{"compound": "Si3H8 on Ru/Si-terminated RuSi(110) (CsCl type) with 12.3 O/nm² precoverage", "system": "0.97 nm² cell", "method": "rev-vdW-DF2", "remark": "the surface itself rearranges; the layer rearranges into a lower form than its reference; an adsorbed state may be short-lived; it may split as it lands; the layer has a lower arrangement that the search missed; the search may have missed a lower arrangement of the layer; may include a further rebuilding of the surface", "shortest interfacial H–Ru bond, adsorbate H to surface Ru [Å]": 1.98, "longest Si-H bond length in the adsorbate [Å]": 1.57, "longest silicon-silicon bond length in the adsorbate [Å]": 2.36}
{"compound": "atomic H adsorbed on Al-terminated RuAl(100) precovered with 2.5 (EtCp) per nm²", "system": "1.61 nm² cell", "method": "rev-vdW-DF2", "remark": "the layer rearranges into a higher form than its reference, and a lower one may exist; the search may have missed a lower arrangement of the layer", "shortest interfacial H–Ru bond, adsorbate H to surface Ru [Å]": 1.66}